DFT results

[r²SCAN+rVV10] hydroxylated (0001) surface of wurtzite ZnO with 5.6 bridging OH groups per nm², surface Zn atom (bonded to 4 O, and to O of the adsorbate; 1.1 Å below the adsorbate-free surface's top heavy atom; one of 4 alike) beside reacted HCOOH (split into OH (on Zn) and CHO (on O and Zn)), θ = 0.92 nm⁻² (remark: the slab has an unscreened polarization field; other products may be lower): d_min(Zn–O) = 2.00 Å, maximum Zn–O bond length = 2.25 Å, Zn–O bond length to the adsorbate = 2.11 Å